Formula  Case  Functional  Remark  Result
reaction Ru(CH3)Cp(CO)2* → Ru(CH2)Cp(CO)2* + H* on Ru(0001) precovered with 6.3 CH3 per nm²  1.59 nm² cell  harmonic transition-state theory on RPBE//rev-vdW-DF2  the layer rearranges into a higher form than its reference, and a lower one may exist; the barrier may be too high, as the path starts above the reactants' lowest state; the search may have missed a lower arrangement of the layer; may be too fast, as any rise to the separated fragments isn't counted; the reactant is unbound in this method, so this means little  log₁₀ of the forward rate constant kf (s⁻¹) at 200 °C 8.3; log₁₀ of the forward rate constant kf (s⁻¹) at 300 °C 9.1; log₁₀ of the forward rate constant kf (s⁻¹) at 400 °C 9.6
the reaction Ir(EtCp)(cod)* → Ir(cyclo[CCH2CH2CHCHCH2CH2CH])(EtCp)* + H* on Ir(100)  cod: 1,5-cyclooctadiene  harmonic transition-state theory on rev-vdW-DF2  this method missed its lab check on barriers  log₁₀ of the forward rate constant kf (s⁻¹) at 200 °C 7.8; log₁₀ of the forward rate constant kf (s⁻¹) at 300 °C 8.8; log₁₀ of the forward rate constant kf (s⁻¹) at 400 °C 9.5; log10 of the reactive uptake coefficient per gas-surface collision at T = 300 °C 0.0